Simulation summary

Calculations on Al$_2$Hf$_5$N$_3$ [R-3m] (under uniaxial strain of -0.5% in the [11-20] direction) with PET-MAD-S 1.6 (machine-learned potential) yield an elastic strain energy of 0.321 meV atom⁻¹ and a uniaxial stress (tension positive) of -1.364 GPa. With r2SCAN meta-GGA, we obtain for Sr$_2$OTe [P4/nmm] (pressurized to 2 GPa) a hole effective mass m$_h$* harmonically averaged over directions of 0.683 mₑ and a 50th-percentile optical transition energy of 6.095 eV.